DFT results

HfSeS in P-3m1, trigonal, I atom occupying a Se lattice site (I_Se) (site 1 of 2), site fraction 1/16 by r²SCAN+D3(BJ) (remark: doubtful) => total spin moment per cell 0.307 μB, largest atomic spin magnetic moment 0.032 μB